Simulation summary

1. S6SiW6Zn in P-6: PET-OMAD-S (machine-learned potential) volume per atom 16.5 Å³/atom
2. ordered NbS1.5Se0.5, two-dimensional structure: LDA near-Fermi-level density of states (DOS, window half-width ≈ 0.2 eV) 0.806 states/eV per atom
3. NbO8TaY2 in C2, uniaxial strain ε = -1.2% along [100]: PBEsol a-axis length 6.876 Å, b-axis length 10.93 Å, c lattice constant 5.032 Å, density ρ 6.669 g/cc, average distance from each atom to its closest neighbor 1.958 Å, shortest Nb nearest-neighbour distance 1.849 Å
4. Ni3Zn3GaSb in Amm2, at 4 GPa: PBE near-Fermi-level density of states (DOS, window half-width ≈ 0.2 eV) 0.393 states/eV per atom
5. CSi3 in C2/m: BLYP near-Fermi-level density of states (DOS, window half-width ≈ 0.2 eV) 0.072 states/eV per atom
6. Ge2SbScTe5 in P3m1: LDA (remark: doubtful: it includes the strain energy of another functional's geometry) formation energy per atom -0.37 eV/atom
7. Fe2Co4PbSi in R-3m, +1% biaxial strain in the (0001) plane, other dimensions held: PBEsol magnetic moment per atom 1.20 μB/atom
8. ordered In0.25Ga0.75As in Cm: revPBE volume per atom 26.2 Å³/atom
9. NNbTa in P4/nmm, uniaxial strain ε = -0.8% along [110]: PBEsol volume per atom 12.8 Å³/atom
10. ordered Zr0.5Ti0.5Si in Pmn2_1: revPBE (remark: doubtful: it includes the strain energy of another functional's geometry) formation energy per atom -0.83 eV/atom
11. FeO6Ru2Sr in Fm-3m: PET-OMat-S (machine-learned potential) volume per atom 12.1 Å³/atom
12. CuRu in Pm-3m: PBEsol near-Fermi-level density of states (DOS, window half-width ≈ 0.2 eV) 1.188 states/eV per atom, Fermi-surface average of vF 3.936 10⁵ m/s
13. MoN2Zr in P-6m2, uniaxial strain ε = -0.5% along [1-100]: PBE near-Fermi-level density of states (DOS, window half-width ≈ 0.2 eV) 0.492 states/eV per atom, Fermi-surface average of vF 2.556 10⁵ m/s, energy relative to the unstrained structure 0.238 meV per atom, uniaxial stress (+ tensile, − compressive) -1.642 GPa
14. B2GaN2P in P3m1, constrained to the AlB2N2P lattice: PBEsol effective mass of electrons 0.42 mₑ
15. Hf2O8SnZr in Cmmm, at p = 6 GPa: PBE a-axis length 6.789 Å, b-axis length 6.821 Å, c lattice constant 6.442 Å, density ρ 7.737 g/cc, average distance from each atom to its closest neighbor 2.073 Å, shortest Zr nearest-neighbour distance 2.085 Å
16. Co5O12Sb in C2/m: HSE06 largest local spin magnetic moment μ_spin 1.146 Bohr magnetons